crystal	system	functional	remark	result
bare Cu(111)	N atom (in C6H18N3Sn; bonded to 2 C and Sn, and to Cu of the surface) of reacted Sn(NMe2)4 (split into C6H18N3Sn (on Cu) and C2H6N (on Cu)), coverage 0.67 per nm²	r2SCAN+rVV10	other products may be lower	bond length d(N-C) 1.47 Å; bond length d(N-Sn) 2.22 Å; adsorbate–surface N–Cu bond length 2.09 Å; height relative to the topmost heavy atom of the surface before adsorption 2.3 Å
α-cristobalite SiO2(101) with 4.9 single silanols per nm²	N atom (in a molecule with no bond to the surface; bonded to 2 C and Zr; accepting an H bond from O; one of 3 alike) of intact adsorbed ZrCp(NMe2)3, coverage 0.61 per nm²	r2SCAN+rVV10	at best metastable, as a reacted form is lower	bond length d(N-C) 1.47 Å; bond length d(N-Zr) 2.18 Å; H-to-acceptor distance in the hydrogen bond received from oxygen 1.43 Å; height relative to the topmost heavy atom of the surface before adsorption 2.0 Å